First-principles data

DFT-r2SCAN gives CaCu5-type Co<sub>5</sub>La a theoretical density of 8.13 g cm⁻³, a ΔE vs. competing phases of 66 meV atom⁻¹, an atomisation energy per atom of 4.55 eV/atom and a D(E<sub>F</sub>) of 0.77 per eV per atom. Measurements on Co5La (P6/mmm) find a density of 8.03 g/cm³ (X-ray density).
DFT-r2SCAN gives RuFeBaGe<sub>2</sub> [I-4m2, tetragonal] a theoretical density of 6.90 g cm⁻³, a ΔE vs. competing phases of 98 meV atom⁻¹, an atomisation energy per atom of 4.51 eV/atom and a D(E<sub>F</sub>) of 0.39 per eV per atom.
DFT-PBEsol predicts that InY<sub>3</sub>BaSi<sub>2</sub> [Pmmn, orthorhombic] has a theoretical density of 5.00 g cm⁻³ and a D(E<sub>F</sub>) of 0.79 per eV per atom.
DFT-r2SCAN gives SiBr<sub>4</sub> [Pbcn, orthorhombic] a theoretical density of 3.12 g cm⁻³, a ΔE vs. competing phases of -118 meV atom⁻¹ and an atomisation energy per atom of 2.91 eV/atom. Experimentally, SiBr4 (cubic, Pa-3) has a density of 3.292 g/cm³ (194 K).
DFT-r2SCAN gives AuNi<sub>2</sub>Fe [P4/nmm, tetragonal] a theoretical density of 12.15 g cm⁻³, a ΔE vs. competing phases of 127 meV atom⁻¹, an atomisation energy per atom of 4.31 eV/atom and a D(E<sub>F</sub>) of 0.65 per eV per atom.
r2SCAN+U predicts that Fe<sub>2</sub>O<sub>3</sub> [P4<sub>1</sub>22, tetragonal] has a theoretical density of 4.85 g cm⁻³ and a ΔE vs. competing phases of 39 meV atom⁻¹. Experiment gives Fe2O3 (hematite, R-3c) a density of 5100 kg/m³.
r2SCAN+rVV10 gives Mo<sub>2</sub>WO<sub>7</sub> [P6<sub>3</sub>, hexagonal] a theoretical density of 7.27 g cm⁻³, a ΔE vs. competing phases of 74 meV atom⁻¹ and an atomisation energy per atom of 6.19 eV/atom.
DFT-r2SCAN predicts that TaSiO4 [C2/m] has a theoretical density of 5.27 g cm⁻³, a ΔE vs. competing phases of 105 meV atom⁻¹ and an atomisation energy per atom of 6.86 eV/atom.
r2SCAN+rVV10 predicts that MnCu$_{4}$C$_{2}$S$_{2}$ [P$\bar{1}$] has a theoretical density of 5.08 g cm⁻³, a ΔE vs. competing phases of 87 meV atom⁻¹, an atomisation energy per atom of 4.85 eV/atom and a D(E<sub>F</sub>) of 0.13 per eV per atom.
DFT-r2SCAN gives Sc<sub>3</sub>MgGeN<sub>5</sub> [Pm, monoclinic] a theoretical density of 4.33 g cm⁻³ and a D(E<sub>F</sub>) of 0.04 per eV per atom.
r2SCAN+rVV10 predicts that VBi<sub>2</sub>CsO<sub>6</sub> [P-1, triclinic] has a theoretical density of 5.85 g cm⁻³, a ΔE vs. competing phases of 35 meV atom⁻¹ and an atomisation energy per atom of 4.74 eV/atom.
DFT-r2SCAN predicts that CuRhRaH<sub>6</sub> [P2<sub>1</sub>3, cubic] has a theoretical density of 6.18 g cm⁻³, a ΔE vs. competing phases of 35 meV atom⁻¹ and an atomisation energy per atom of 3.08 eV/atom.
r2SCAN+rVV10 gives HfCa<sub>4</sub>As<sub>4</sub> [P2<sub>1</sub>2<sub>1</sub>2<sub>1</sub>, orthorhombic] a theoretical density of 4.68 g cm⁻³, a ΔE vs. competing phases of 44 meV atom⁻¹ and an atomisation energy per atom of 4.42 eV/atom.
DFT-r2SCAN predicts that InGeRuO<sub>6</sub> [P312, trigonal] has a theoretical density of 6.42 g cm⁻³, a ΔE vs. competing phases of -10 meV atom⁻¹ and an atomisation energy per atom of 4.83 eV/atom.
DFT-PBEsol gives MnMoGe [Pnma, orthorhombic] a theoretical density of 9.07 g cm⁻³, a ΔE vs. competing phases of 76 meV atom⁻¹ and a D(E<sub>F</sub>) of 0.70 per eV per atom.
r2SCAN+U+rVV10 gives Co<sub>2</sub>O<sub>3</sub> [I-4m2, tetragonal] a theoretical density of 4.78 g cm⁻³ and a ΔE vs. competing phases of 318 meV atom⁻¹. In experiments on Co2O3 (hexagonal), the density is 5.18 g/cm³.
DFT-r2SCAN predicts that MoSc<sub>2</sub>N<sub>4</sub> [P3m1, trigonal] has a theoretical density of 5.44 g cm⁻³, a ΔE vs. competing phases of 109 meV atom⁻¹, an atomisation energy per atom of 6.03 eV/atom and a D(E<sub>F</sub>) of 0.06 per eV per atom.
r2SCAN+rVV10 predicts that SnGeSeS [P2<sub>1</sub>/m, monoclinic] has a theoretical density of 5.18 g cm⁻³, a ΔE vs. competing phases of 26 meV atom⁻¹ and an atomisation energy per atom of 3.69 eV/atom.
r2SCAN+rVV10 predicts that CoMgTe<sub>3</sub> [P-3, trigonal] has a theoretical density of 5.73 g cm⁻³, a ΔE vs. competing phases of 84 meV atom⁻¹, an atomisation energy per atom of 3.31 eV/atom and a D(E<sub>F</sub>) of 0.36 per eV per atom.
DFT-r2SCAN gives UAgSmO<sub>5</sub> [P2<sub>1</sub>2<sub>1</sub>2<sub>1</sub>, orthorhombic] a theoretical density of 8.40 g cm⁻³ and a ΔE vs. competing phases of 66 meV atom⁻¹.
DFT-r2SCAN gives Sc<sub>3</sub>GdO<sub>6</sub> [Ia-3, cubic] a theoretical density of 5.03 g cm⁻³, a ΔE vs. competing phases of 53 meV atom⁻¹ and an atomisation energy per atom of 7.09 eV/atom.
DFT-r2SCAN gives CoFe<sub>5</sub>GeP<sub>2</sub> [Pm, monoclinic] a theoretical density of 7.46 g cm⁻³, a ΔE vs. competing phases of 58 meV atom⁻¹, an atomisation energy per atom of 4.52 eV/atom and a D(E<sub>F</sub>) of 0.66 per eV per atom.
r2SCAN+rVV10 predicts that Ga<sub>3</sub>BiO<sub>6</sub> [P6<sub>3</sub>/mmc, hexagonal] has a theoretical density of 8.24 g cm⁻³, a ΔE vs. competing phases of 305 meV atom⁻¹ and an atomisation energy per atom of 4.53 eV/atom.
DFT-r2SCAN predicts that K<sub>3</sub>RuNb<sub>2</sub>O<sub>12</sub>B<sub>2</sub> [Ima2, orthorhombic] has a theoretical density of 3.99 g cm⁻³, a ΔE vs. competing phases of 23 meV atom⁻¹ and an atomisation energy per atom of 5.80 eV/atom.
r2SCAN+U predicts that NiCsO<sub>2</sub> [Cmce, orthorhombic] has a theoretical density of 4.92 g cm⁻³ and a ΔE vs. competing phases of 52 meV atom⁻¹.
r2SCAN+U+rVV10 gives In<sub>5</sub>Fe<sub>6</sub>MnO<sub>18</sub> [Pnnm, orthorhombic] a theoretical density of 6.01 g cm⁻³ and a ΔE vs. competing phases of 31 meV atom⁻¹.
DFT-r2SCAN gives AlNbO3 [P-6m2] a theoretical density of 5.47 g cm⁻³, a ΔE vs. competing phases of 19 meV atom⁻¹ and an atomisation energy per atom of 6.64 eV/atom.
DFT-r2SCAN predicts that RhN<sub>3</sub>O<sub>6</sub> [P6<sub>3</sub>, hexagonal] has a theoretical density of 2.79 g cm⁻³, a ΔE vs. competing phases of 20 meV atom⁻¹ and an atomisation energy per atom of 4.04 eV/atom.
DFT-r2SCAN predicts that ScRuMoO6 [Cmm2] (no spin) has a theoretical density of 5.57 g cm⁻³, an atomisation energy per atom of 5.90 eV/atom and a D(E<sub>F</sub>) of 0.262 per eV per atom.
DFT-r2SCAN gives Al<sub>2</sub>Mn<sub>5</sub>Si<sub>3</sub> [P2<sub>1</sub>, monoclinic] a theoretical density of 5.41 g cm⁻³, a ΔE vs. competing phases of 80 meV atom⁻¹, an atomisation energy per atom of 4.00 eV/atom and a D(E<sub>F</sub>) of 0.40 per eV per atom.
DFT-r2SCAN gives Mn7Al19 [P-3m1] a theoretical density of 3.88 g cm⁻³, a ΔE vs. competing phases of 34 meV atom⁻¹, an atomisation energy per atom of 3.69 eV/atom and a D(E<sub>F</sub>) of 0.37 per eV per atom.
DFT-r2SCAN predicts that MgSiO<sub>3</sub> [Fddd, orthorhombic] has a theoretical density of 3.56 g cm⁻³, a ΔE vs. competing phases of 197 meV atom⁻¹ and an atomisation energy per atom of 5.85 eV/atom. In experiments on MgSiO3 (enstatite, Pbca), the density is 3.19 g/cm³ (initial density before shock).